Relaxed structures from a DFT study of these cases:
- bulk wurtzite Zn0.67Mg0.33O; ordered alloy with zigzag chains of the rarer cation, stress-free
- bulk CsCl-type NiAl; stress-free
- a shorted capacitor of wurtzite Zn0.67Mg0.33O (0001) between Al-ended NiAl(001) electrodes; 8 cation planes thick, ordered alloy with zigzag chains of the rarer cation, CsCl-type NiAl strained to fit the film, single domain

They can include metastable forms, forms that only their symmetry keeps from distorting, and reference structures, such as a clean host or a free molecule. Many lattices were held, and may come from another functional. Learned potentials proposed many of the starting structures, and made any amorphous part.

A periodic stack of film and electrode (40 Al, 24 Mg, 30 Ni, 72 O and 48 Zn atoms), relaxed in r2SCAN+rVV10 with its third lattice vector free:
214
Lattice="5.6074 0 0 -2.8037 14.5735 0 -1.1806 4.4245 31.7104" pbc="T T T"
Zn 0.137 5.871 0.003
Mg 0.045 8.924 0.009
Zn 2.794 2.315 0.054
O 2.828 11.325 1.834
O -0.011 12.95 1.811
O -2.765 14.581 1.845
O 2.835 1.755 1.93
O 0.048 3.221 1.865
O 2.876 4.996 1.861
O 0.033 6.375 1.905
O 2.826 8.156 1.863
O 0.032 9.55 1.897
Zn -0.89 11.249 2.414
Zn 1.883 12.953 2.431
Zn 4.713 1.61 2.525
Zn 1.896 3.397 2.543
Mg 1.881 9.745 2.521
Mg -0.883 14.629 2.45
Mg -0.914 4.791 2.572
Zn 1.885 6.559 2.561
Zn -0.953 7.982 2.585
O -0.9 11.293 4.406
O 1.893 12.948 4.413
O -0.912 14.574 4.417
O 4.708 1.601 4.486
O 1.894 3.278 4.502
O -0.931 4.83 4.52
O 1.889 6.473 4.516
O -0.921 8.052 4.528
O 1.879 9.705 4.48
Zn 0.016 12.931 5.028
Zn 2.82 1.619 5.071
Zn 0.025 3.212 5.138
Zn 2.813 8.098 5.144
Mg 0.012 9.691 5.095
Zn 2.838 11.339 5.057
Mg -2.773 14.546 5.061
Mg 2.824 4.868 5.165
Zn 0.025 6.44 5.159
O 2.827 1.599 7.048
O 2.833 11.314 7.034
O 0.023 12.942 7.013
O -2.755 14.552 7.027
O 0.027 3.235 7.104
O 2.85 4.856 7.121
O 0.034 6.451 7.123
O 2.833 8.083 7.11
O 0.035 9.689 7.057
Zn 1.893 12.939 7.642
Zn 4.702 1.587 7.662
Zn 1.907 3.216 7.702
Mg -0.896 4.844 7.748
Zn -0.9 8.081 7.723
Mg 1.899 9.709 7.675
Zn -0.901 11.32 7.654
Mg -0.897 14.552 7.667
Zn 1.901 6.469 7.756
O 4.698 1.593 9.639
O 1.878 9.696 9.632
O -0.895 11.309 9.632
O 1.899 12.951 9.621
O -0.919 14.564 9.629
O 1.905 3.231 9.674
O -0.919 4.853 9.709
O 1.891 6.454 9.732
O -0.903 8.078 9.706
Zn 2.83 11.318 10.215
Zn 0.025 12.945 10.236
Zn 2.833 1.602 10.274
Zn 0.026 3.211 10.261
Mg 2.828 4.833 10.325
Zn 2.82 8.1 10.291
Mg 0.03 9.705 10.282
Mg -2.779 14.56 10.255
Zn 0.022 6.459 10.358
O 0.03 3.223 12.231
O 2.834 11.295 12.179
O 0.027 12.962 12.213
O -2.754 14.575 12.212
O 2.848 4.841 12.292
O 2.828 8.104 12.274
O 0.073 9.684 12.25
O 0.028 16.193 12.251
O 0.03 6.431 12.366
Zn -0.907 11.32 12.784
Zn 1.926 12.929 12.771
Mg -0.899 14.575 12.845
Zn 1.875 3.225 12.894
Mg -0.907 4.779 12.916
Zn 1.946 6.473 12.896
Zn -0.914 8.102 12.861
Mg 1.929 9.727 12.915
Zn 1.907 16.185 12.854
O -0.924 11.281 14.737
O 1.932 12.927 14.724
O -0.935 14.597 14.819
O 1.892 16.222 14.82
O 1.817 3.278 14.865
O -0.941 4.81 14.916
O 1.911 6.481 14.913
O -0.945 8.06 14.872
O 1.901 9.727 14.888
Zn 0.02 6.441 15.175
Zn 0.039 12.923 15.243
Mg 0.001 9.688 15.425
Mg -2.825 14.568 15.377
Zn 0.012 16.247 15.408
Mg 2.788 4.835 15.566
Zn 2.813 8.118 15.608
Zn 2.857 11.353 15.594
Zn 0.017 3.21 15.717
O 0.131 12.925 17.208
O -0.134 9.755 17.359
O -2.816 14.551 17.365
O 0.095 16.228 17.382
O 2.782 4.774 17.512
O 2.723 8.115 17.574
Zn -1.192 11.469 17.58
Zn 2.031 12.663 17.624
Mg -0.85 14.538 17.735
Zn 2.063 16.363 17.769
Mg 1.618 9.659 18.221
Zn 1.824 3.122 18.286
Mg 4.531 4.543 18.395
Zn 2.102 6.403 18.553
Zn -1.151 8.547 18.552
O 1.749 11.393 19.304
O -1.081 11.546 19.544
O -0.971 14.472 19.645
Al 0.382 11.535 20.546
Al 0.458 2.9 20.631
Al 3.098 11.49 20.573
Al 3.154 2.914 20.72
Al 0.443 5.759 20.662
Al 3.201 5.756 20.833
Al 0.334 8.517 20.786
Al 3.203 8.504 20.849
Al -2.345 14.502 20.779
Al 0.357 14.519 20.818
Ni 1.791 13.005 22.004
Ni 1.819 16.022 21.952
Ni -0.966 4.283 22.124
Ni 1.768 10.047 22.081
Ni -1.015 10.073 22.218
Ni 1.78 4.297 22.255
Ni -0.978 7.116 22.283
Ni 1.761 7.138 22.297
Ni -1.006 12.977 22.277
Ni -1.007 16.03 22.259
Al -2.44 11.534 23.543
Al 0.411 11.54 23.548
Al 3.209 5.697 23.646
Al 3.187 8.637 23.618
Al 0.388 8.651 23.624
Al -2.427 14.492 23.559
Al 0.406 14.494 23.569
Al -2.441 17.388 23.602
Al 0.43 17.395 23.593
Al 0.383 5.689 23.66
Ni -1.014 10.12 25.027
Ni 1.791 10.122 25.031
Ni -1.016 12.999 25.015
Ni 1.794 13.008 24.968
Ni -1.013 15.918 25.024
Ni -1.013 4.235 25.089
Ni 1.795 4.243 25.056
Ni -1.009 7.186 25.054
Ni 1.79 7.191 25.064
Ni 1.795 15.915 25.052
Al 0.386 5.717 26.446
Al 3.198 5.724 26.437
Al 0.4 8.668 26.433
Al 3.192 8.665 26.431
Al -2.418 11.564 26.42
Al 0.398 11.569 26.418
Al -2.419 14.449 26.411
Al 0.391 14.444 26.407
Al 0.391 17.355 26.438
Al -2.42 17.357 26.45
Ni -1.004 15.901 27.839
Ni -1.038 4.256 27.899
Ni 1.8 4.257 27.851
Ni -1.003 7.205 27.863
Ni 1.791 7.179 27.863
Ni -0.993 10.11 27.87
Ni 1.807 10.112 27.919
Ni -1.017 13.008 27.889
Ni 1.786 13.008 27.879
Ni 1.769 15.895 27.887
Al 0.364 5.672 29.219
Al 3.159 5.773 29.198
Al 0.438 8.59 29.232
Al 3.236 8.685 29.215
Al 0.393 11.524 29.229
Al -2.408 11.597 29.236
Al 0.366 14.443 29.222
Al -2.435 14.502 29.217
Al -2.408 17.358 29.222
Al 0.382 17.363 29.245
O 0.17 5.683 30.999
O 3.178 5.913 30.991
O 0.56 8.456 31.046
O 3.366 8.866 31.02
O 0.39 14.33 31.009
O -2.57 14.448 31.002
O 0.437 11.404 31.053
O -2.397 11.679 31.065
O 0.505 17.385 31.054
Mg 4.368 4.411 31.594
Zn -1.07 7.318 31.622
Mg 1.79 9.94 31.636
Zn 1.719 12.948 31.624
Zn 1.721 15.862 31.571
Zn -1.447 17.292 31.577
